r²SCAN predicts that germanium at a substitutional site adjacent to an interstitial nitrogen atom (Ge_Si–Nᵢ) in diamond cubic silicon (charge 0, Cs symmetry, local vibrational mode: the 3rd highest of 3 found about its light atoms, mostly of atoms other than the defect's N) (remark: further local modes may be missing; less sure, as it changed much in a smaller cell) has a harmonic wavenumber of 527 cm-1. HSE06 at r²SCAN's lattice predicts that a carbon-for-silicon substitution adjacent to a fluorine-for-oxygen substitution (CSi–FO) in alpha-quartz silica (space group P3₂21, No. 154) (charge +1, C1 symmetry, local vibrational mode: the highest of 4) (remark: its lab check passed, but had no case like this) has a harmonic wavenumber of 1576 cm-1.